## model 2 of the SiO<sub>2</sub>/Si(001) interface, Si atom (bonded to 1 O at 1.68 Å and 3 Si at 2.34 to 2.40 Å; 2.0 Å from the defect's centre; 2.7 Å into the Si from the interface) at a regular Si-Si bond with added Cl (charge +1; 1.5 Å into the Si from the interface) in a stack
HSE06 ΔSCF results
remark: atoms' shifts narrowly missed their lab check; one small model of the interface; the named bond stays whole, and another breaks; the frozen core made Si's shifts 12% too large in test molecules
Si 2p binding energy shift with respect to the average in the interior of defect-free silicon: 1.60 eV